First-principles data

At the GGA-PBEsol level, ZrSiC2 in P6_3mc shows a ΔHf of 0.00 eV atom⁻¹. At the MACE-MPA-0 (machine-learned potential) level, Ta4PBr in P4mm (remark: without LO-TO splitting) shows a highest optical phonon frequency at Γ of 231 cm⁻¹. At the GW (G0W0@PBE) level, BaSnO2 in P4/nmm (using the PbSnO2 cell parameters) shows a theoretical minimum direct band gap of 2.223 eV. According to HSE06@PBE, BaSrHf2O6 in P4/mmm (P4/mmm order with 33% unlike pairs) has a theoretical bandgap of 5.45 eV.